We ran DFT (r2SCAN) on CaMgS2 (R-3m) and found that its volume per atom is 20.2 Å³/atom.
We ran mBJ on MgCu2SiTe4 (I-42m) and found that its reciprocal of the direction-averaged inverse hole effective mass is 0.391 m_0.
When Cr3WSb8 (P422) is calculated with r2SCAN+rVV10, the volume per atom is 21.5 Å³/atom.
When CdAgSr2 (#38) is calculated with DFT (r2SCAN) (remark: without LO-TO splitting), the highest optical phonon frequency at Γ is 120 1/cm.
When Al2GaP3 (#44) (+1% [100] uniaxial strain) is calculated with DFT (r2SCAN), the volume per atom is 20.5 Å³/atom.
We ran hybrid DFT (HSE06) on ZnCd3Te3S (#25) (+1% [001] uniaxial strain) and found that its theoretical direct gap E_g,dir is 1.251 eV, its E_strained − E_unstrained is 0.285 meV/atom and its uniaxial tensile stress (negative in compression) is 0.299 GPa.
We ran DFT (PBEsol) on InGa4AsP4 (R3m) and found that its compression modulus is 77 GPa.
When InCdPSe (#160) is calculated with DFT (PBEsol), the conduction-band effective mass is 0.04 m_0.
When Bi3AuCo (#11) is calculated with DFT (PBEsol), the compression modulus is 63 GPa.
We ran DFT (PBEsol) on TiPbO3 (#11) (+1.5% equibiaxial strain in (100)) and found that its minimum optical phonon frequency ω_min at the Γ point (imaginary modes negative) is 41.44 1/cm, its one-third of the trace of the high-frequency dielectric tensor is 5.365 and its n_∞ (orientational average) is 2.316. Experiment gives unstrained TiPbO3 (P4mm) an electronic permittivity of 7 (300 K) and a refractive index of 2.668 (ceramic, at 633 nm).
We ran DFT (PBEsol) on LaBa3 (#139) and found that its DOS near E_F (about ±0.2 eV) is 1.564 states/eV per atom, its Fermi velocity averaged over the Fermi surface is 3.421 10⁵ m/s, its VRH shear modulus G is 8.51 GPa, its Young's modulus (Voigt–Reuss–Hill average) is 20.44 GPa, its elastic stiffness constant C11 is 16.78 GPa and its elastic stiffness constant C12 is 8.70 GPa.
When 4H-ZnS (+2.4% strain along [11-20], no Poisson relaxation) is calculated with DFT (r2SCAN), the average nearest-neighbor distance ⟨d_NN⟩ is 2.347 Å, the minimum first-shell coordination distance d_min of S is 2.346 Å and the maximum distance from S to its first-shell neighbors is 2.359 Å.